Rh₃NiGa₂ (space group No. 164) | MACE-MPA-0 (machine-learned potential) | E_f -0.5 eV per atom
NiAlGe (space group No. 216) | HSE12s | average DOS within approximately ±0.4 eV of the Fermi level 0.264 states/eV per atom
Pd6Ge2As (space group P-62m), (10-10) surface, 11.9 Å film | rev-vdW-DF2 | average DOS within approximately ±0.2 eV of the Fermi level 0.312 states/eV per atom
Mn (elemental manganese) (space group No. 194), (0001) surface, 9.9 Å thick | vdW-DF3-opt1 | vacuum work function 5.3 eV [experimental value: Mn (I-43m): work function 3.76 eV (photoelectric)]
ordered W₀.₅Mo₀.₅Te₂ (space group No. 31), freestanding sheet, 2L | r2SCAN+D3(BJ) | average DOS within approximately ±0.2 eV of the Fermi level 0.158 states/eV per atom
ordered W₀.₅Mo₀.₅Ge₂ (space group No. 65), (010) surface, 12.3 Å thick | r²SCAN | average DOS within approximately ±0.2 eV of the Fermi level 0.548 states/eV per atom
Cd4HgSe2Te3 (space group R3m), (010) surface, 9.0 Å film | r²SCAN | CBM depth below vacuum 4.0 eV
Ti6CoCu (space group I4/mmm) | r2SCAN+rVV10 | atomic volume 15 Å3/atom
BaTiH4 (space group R-3m) | HSE12s | computed E_g 0.0 eV
Fe₄RhPd₄ (space group No. 139), (110) surface, 11.2 Å thick | PET-OMat-S (machine-learned potential) | surface energy per unit area 2.0 J/m^2
Cs₂KHSe₂O₈ (space group No. 12) | vdW-DF-cx | atomic volume 18 Å3/atom
Cs2Zn2STe2 (space group C2/m), (010) surface, 11.0 Å film | HSE | computed E_g 2.8 eV